First-principles data

Q: What does r²SCAN give for a Zn atom (bonded to 5 O; 2.80 Å from the defect) at interstitial H (charge -1; as a hydroxyl; nearest metals Ga at 2.6 Å, Zn at 2.6 Å, Zn at 2.8 Å, In at 2.9 Å and In at 3.1 Å) in InGaZnO<sub>4</sub> (amorphous) (remark: such values missed their lab check; a learned potential made the glass; metals trap two of the electrons, and in HSE06 such forms are almost never as stable as charge +1)?
A: The quadrupole coupling C_Q of ⁶⁷Zn is -21.9 MHz and the field-gradient asymmetry η is 0.81.